Calculated properties

Formula & Symmetry & Method & Remark & Energy of mixing from LiCa4B3N6 and LiMg4B3N6 in the Im-3m structure [meV/atom] \\
\hline
LiCa$_{2}$Mg$_{2}$B$_{3}$N$_{6}$ & Fmmm & rev-vdW-DF2 & doubtful: it includes the strain energy of another functional's geometry & -16.46 \\